Simulation summary

At the PBEsol level, InSn3 (P-4m2) shows a calculated density of 7.21 g/cm^3, an energy above the convex hull of competing phases of 43 meV/atom and a total DOS at the Fermi energy of 0.52 per eV per atom.